Calculated properties

r2SCAN+rVV10 predicts that the reaction Br* + H* → HBr(g) (recombinative desorption) at the two atoms of one dimer (Ge-Br and Ge-H) on otherwise H-covered Ge(001) with a (2×1) reconstruction (2.56 nm² cell) (remark: the saddle may be that of another motion) has a Br-H distance at the transition state (a bond that the reaction forms) of 1.42 Å, a Ge-H distance at the transition state (a bond that the reaction breaks) of 3.93 Å, a Ge-Br distance at the transition state (a bond that the reaction breaks) of 2.98 Å and a lower bound on the transition state's imaginary frequency of 107 cm-1.